Within HSE06, the point defect Mg_Ga in beta-gallium(III) oxide (charge 0, spin 1/2, on the Ga site with 6 O at a mean 2.00 Å, about C1 symmetry, nucleus: O with 3 Ga at 1.85 to 1.93 Å, 2.78 Å from the atom with the most spin) is found to have an isotropic ¹⁷O hyperfine coupling a of -4.14 MHz, an axial ¹⁷O hyperfine coupling b (A∥ = a + 2b) of -5.23 MHz, a quadrupole coupling eQVzz/h of ¹⁷O of 6.66 MHz, a field-gradient asymmetry η of 0.13, a net spin on the atom (in its Voronoi cell) of 0.027 electrons and a net s spin on the atom (in its PAW sphere) of 0.001 electrons.
Within RPBE//rev-vdW-DF2, the surface reaction CHCHC(O)CHCC(ads) + O(ads) → CCHC(O)CHCC(ads) + OH(ads) on Rh(211) is found to have an activation barrier from the separately adsorbed reactants of 1.65 eV.
the +2 charge state of the peroxide created when holes self-trap in amorphous 1:4:1 In-Ga-Zn oxide (charge +2, as a peroxide ion, with O bonded to Ga at 1.86 Å, and O bonded to Ga at 1.99 Å, Zn at 2.00 Å) was studied in r2SCAN (remark: a learned potential made the glass), where its O-O bond length equals 1.487 Å, its highest harmonic wavenumber of the defect's atoms, with the host held equals 882 cm-1 and its mean Bader charge of that O equals -0.70 e.
Ta3Si (space group P42/n) was studied in rev-vdW-DF2, where its volume equals 16.8 Å³/atom.
a freestanding (001)-oriented HfO2 thin film 12 cation layers thick, cut from the ferroelectric orthorhombic Pca2_1 phase ([001] polar axis, 1×2 in-plane supercell, 1 extra O²⁻ on the positive surface and 1 missing from the negative surface per 52 Å²) was studied in r²SCAN on r²SCAN+rVV10 geometries (remark: not checked against measurements; rough, as the bare film leaves this phase), where its energy change from the bare film (per pair of charges put on the faces, negative if favorable) equals 2.167 eV.
4H-SiC (P63mc) at a substitutional As doping level of 3.8×10²⁰/cm³ (0.781% of Si lattice sites) (periodic array of neutral dopants, site beside 4 C (quasi-cubic), at the undoped r2SCAN lattice, site symmetry 3m) was studied in r2SCAN (remark: not checked against measurements; another form is close in energy, and other methods may prefer it), where its mean nearest-neighbor distance of As equals 1.927 Å, its shortest nearest-neighbor distance of As equals 1.927 Å, its longest nearest-neighbor distance of As equals 1.928 Å, its displacement of As from the lattice site equals 0.01 Å, its mean nearest-neighbor distance of the replaced atom in the undoped host equals 1.885 Å and its mean linear lattice strain if the cell were freed equals 0.035 %.
Within transition-state theory on optB88-vdW//r²SCAN+rVV10, the reaction [C5H7O2]* + Ru(tmm)(CO)3 → [C5H7O2]Ru(tmm)(CO)2* + CO (Ru(tmm)(CO)3 = tricarbonyl(trimethylenemethane)ruthenium) at a full inhibitor layer of acetylacetone (enol) (bound by Hacac + NH2* → C5H7O2* + NH3; 3.4 per nm²), less one molecule per cell, on amorphous Si3N4 with 4.3 NH2 and 4.3 NH per nm² (1.16 nm² cell, gas at 10 Pa) (remark: not checked against measurements; an unconfirmed saddle; its edge-sharing tetrahedra may be unusually reactive; one patch of a glass that a learned potential made; the slab has a lower form; with estimated vibrations) is found to have a log10 of the net rate per site in s⁻¹, ignoring competing reactions (150 °C) of -13.0, a log10 of the net rate per site in s⁻¹, ignoring competing reactions (250 °C) of -10.6 and a log10 of the net rate per site in s⁻¹, ignoring competing reactions (350 °C) of -8.9.
mixed H/I-terminated Ge(111), made from the one-H-per-top-Ge-atom surface by replacing 4.8 H per nm² with I (1.25 nm^2 surface supercell) was studied in r²SCAN+rVV10, where its mean Bader charge (added I bonded to 1 Ge) equals -0.31 e and its mean I-Ge bond length (added I bonded to 1 Ge) equals 2.535 Å.
Within r2SCAN, an O atom (bonded to 2 Ga and 1 Zn; 2.89 Å from the defect) at an O vacancy holding two H (charge 0; as two H on metals; the missing O was bonded to 1 In, 1 Ga and 1 Zn; nearest metals Ga at 2.0 Å, Zn at 2.2 Å, In at 2.2 Å, Ga at 3.0 Å and Zn at 3.7 Å) in a-InGaZnO4 at a low density of 4.75 g/cm³ (remark: such values missed their lab check; a learned potential made the glass) is found to have a quadrupole coupling C_Q of ¹⁷O of 4.81 MHz and a field-gradient asymmetry η of 0.14.
Within r²SCAN+rVV10 on rescaled r²SCAN geometries, the bound F–vacancy pair, with the vacancy on the Co site, in cobalt aluminide (space group Pm-3m) (F with 1 Co and 4 Al neighbors) (remark: not checked against measurements; run without spin, though r2SCAN would give the crystal moments) is found to have a binding energy of interstitial F to the vacancy (positive if they attract, without zero-point energy) of 2.85 eV and a binding energy of interstitial F to the vacancy (positive if they attract, with zero-point energy from r2SCAN) of 2.90 eV.
*CH3C(O)O → *CH2C(O)O + *H over Cu(111) was studied in rev-vdW-DF2 (remark: this method missed its lab check), where its activation barrier from the adsorbed reactant equals 1.88 eV.
Within RPBE ΔSCF on r²SCAN+rVV10 geometries, a surface Ir atom (bonded to 9 Ir, and to Cl of the adsorbate; 1.2 Å below the adsorbate-free surface's top heavy atom; one of 2 alike) beside reacted SiHCl3 (split into Cl2Si (on Ir and O), H (on O) and Cl (on Ir)) on p(2×2)-O/Ir(111) (0.25 ML, fcc hollow) (surface coverage 0.98 nm⁻²) (remark: its lab check passed, but had no case like this; other products may be lower) is found to have a core-level Ir 4f7/2 binding energy (from the Fermi level, calibrated to one measured line) of 60.51 eV and a core-level Ir 4f7/2 binding-energy shift (relative to the substrate's own line) of -0.29 eV.
gaseous CuF(dmap) (name: (1-dimethylamino-2-propoxo)fluorocopper) was studied in ωB97M-V//ωB97X-D3(BJ) (remark: not checked against measurements), where its vertical ionization energy equals 8.85 eV and its adiabatic electron affinity equals 1.82 eV.
an O vacancy in amorphous Ga-Zn oxide (Ga:Zn = 1:1) (162-atom sample no. 4) was studied in DD-PBE0 (remark: a learned potential made the glass; not checked against measurements; corrected for the glass's own relaxation), where its long-range migration barrier from the deepest site (charge +2) equals 2.06 eV.
Within rev-vdW-DF2 with HSE06 band edges, P on Li's site in ferroelectric LiNbO3 (space group R3c) (with the pure elements as reservoirs) (remark: not checked against measurements) is found to have a formation energy with Fermi level in mid gap of -0.20 eV and a most stable charge with Fermi level in mid gap of 4 e.
the gas-phase dissociation AsH2(NHMe) → AsH2 + NHMe was studied in ωB97M-V//ωB97X-D3(BJ) (remark: not checked against measurements), where its bond dissociation energy at 0 K equals 2.49 eV.